r2SCAN+rVV10 predicts that the etch step (*O)SiF3 + HCl(g) + NH3(g) → *OH + NH3(g) + SiClF3(g) (HCl breaking the last Si-O back bond, with NH3 as the proton's relay; once the site has reacted with 1 HF) on OH-terminated α-quartz SiO2(0001) (geminal silanols, 9.7 OH/nm²) (computational cell spanning 1.44 nm² in the surface plane) has a calculated electronic band gap of the thin slab prior to the step, with surface states included of 6.26 eV and a calculated electronic band gap of the thin slab model at the end of the step, including surface states, with any evolved gas removed of 6.24 eV. r2SCAN+rVV10 predicts that the reaction ZrCl4 → ZrCl3* + Cl* (dissociative adsorption) on bare Si(100), with buckled dimers (p(2×2)) (1.18 nm² cell) (remark: its k-points omit Γ, so the gap may be too wide) has a calculated thin-slab band gap with surface states for the starting surface of 0.44 eV and a calculated E_gap (thin slab, incl. surface states, products adsorbed) of 0.63 eV.